## Pb2MoO4 (I4/mmm)
r²SCAN results
volume per atom: 14 Å^3/atom

## Sc2SiSe (R-3m)
revTPSS results
DOS within ~0.2 eV of EF: 0.244 states/eV per atom
average Fermi velocity: 4.997 10⁵ m/s

## MgIrRhAl (F-43m), +2% biaxial strain in the (001) plane
r²SCAN results
volume per atom: 14 Å^3/atom

## Sc3Y2Ga2N7 (R3m), +2.4% biaxial strain in the (0001) plane
SevenNet-l3i5 (machine-learned potential) results
strain energy: 15.61 meV per atom
direction-averaged in-plane stress σip (positive for tension): 8.451 GPa

## BaPbTa2O6 (P4/mmm), +2% biaxial strain in the (001) plane
PBEsol results
volume per atom: 14 Å^3/atom

## K3SbO4 (P-43n)
r²SCAN results
volume per atom: 21 Å^3/atom

## Hf4CdC2As (P-6m2)
SevenNet-0 (machine-learned potential) results
volume per atom: 17 Å^3/atom

## ZrNbMo2S8 (P-6m2)
GFN1-xTB (tight binding) results
remark: doubtful: it relaxed to a cell whose proportions differ from the given one's by over 8%; without LO-TO splitting
highest phonon wavenumber at q = 0 (without LO–TO splitting): 382 cm^-1

## Zr2CoPdSi2 (C2/m)
r²SCAN results
mean Pd-site bond distance (CN = 10): 2.726 angstrom

## LaAlSiO (P63mc), at 7.5 GPa
r2SCAN0 results
calculated VBM–CBM gap: 1.8 eV

## As2InSe4Cl (C2/m)
r²SCAN results
Hill-averaged shear modulus GH: 15.19 GPa
modulus of elasticity (Hill average): 38.97 GPa
Poisson's ratio (Voigt–Reuss–Hill average): 0.283
longitudinal sound velocity vl (polycrystalline): 3.161 km/s
vt (polycrystal): 1.739 km/s

## Cd3GeS3Te (Amm2), -4.5% biaxial strain in the (001) plane, other dimensions held
GLLB-SC results
calculated minimum vertical band gap: 2.207 eV